* Ta2Pb in I4/mmm: DFT (r2SCAN) density of states within about 0.2 eV of the Fermi level 0.363 states/eV per atom, mean Fermi velocity 5.571 10⁵ m/s, shear modulus (Hill average) 79.83 GPa, Young's modulus (Hill average) 205.0 GPa, elastic constant C11 244.4 GPa, elastic constant C12 136.5 GPa